Computed values

| formula | space group | case | functional | remark | formation energy [eV] |
|---|---|---|---|---|---|
| Hf1 La1 N1 O2 | I2_12_12_1, #24 | neutral lanthanum vacancy (V_La), 30-atom host supercell, chemical potentials taken from the elemental phases | SevenNet-l3i5+D3(BJ) (machine-learned potential) | - | 8.97 |
| ordered In0.75Ga0.25P | Pmm2, #25 | neutral indium-on-gallium antisite defect (In_Ga), 32-atom host supercell, chemical potentials taken from the elemental phases | r²SCAN | - | 0.22 |
| Al1 Ge1 La1 | P-6m2, #187 | neutral carbon interstitial (C_i), 24-atom host supercell, chemical potentials taken from the elemental phases | r²SCAN | doubtful: it includes the strain energy of another functional's geometry | 1.25 |
| Mo7 Ta1 | P4/mmm, #123 | neutral carbon interstitial (C_i), supercell size: 32 atoms, chemical potential limit: Ta-rich | PET-MAD-S 1.6 (machine-learned potential) | - | 0.76 |
| Ag2 Cu1 Ni1 O4 | P2/m, #10 | neutral copper self-interstitial (Cu_i), 32-atom host supercell, chemical potentials taken from the elemental phases | HSE | doubtful: it includes the strain energy of another functional's geometry | 1.57 |
| ordered Sn0.5Si3.5C | Cm, #8 | neutral lithium interstitial (Li_i), 30-atom host supercell, chemical potentials taken from the elemental phases | rev-vdW-DF2 | doubtful: it includes the strain energy of another functional's geometry | 0.51 |
| Mg2 S3 Se3 Zn4 | Cm, #8 | neutral sulfur-on-selenium antisite defect (S_Se) (next to 4 Zn), 48-atom host supercell, chemical potentials taken from the elemental phases | GGA-PBEsol | - | -0.26 |
| Pd1 Pt1 Se3 Te1 | Pc, #7 | neutral palladium self-interstitial (Pd_i), 24-atom host supercell, chemical potentials taken from the elemental phases | r²SCAN | doubtful: it includes the strain energy of another functional's geometry | 0.93 |
| Fe4 La1 O12 Sr3 | Im-3m, #229 | neutral strontium vacancy (V_Sr), 40-atom host supercell, chemical potentials taken from the elemental phases | mBEEF | doubtful: it includes the strain energy of another functional's geometry | 7.34 |
| Hf3RhCoCuAl3 | P-6 | neutral Rh-on-Al antisite, 27-atom cell, from the pure elements | r²SCAN | - | 0.16 |
| Ru2Cu7Al3 | P3m1 | neutral Cu vacancy (next to 3 Al and 8 Cu), 36-atom cell, from the pure elements | MS1 | doubtful: it includes the strain energy of another functional's geometry | 0.48 |
| Mg3ZrPt2 | Pmc21 | neutral Mg vacancy (next to 6 Mg, 4 Pt and 2 Zr), 24-atom cell, from the pure elements | r2SCAN+SOC | doubtful: it includes the strain energy of another functional's geometry | 1.60 |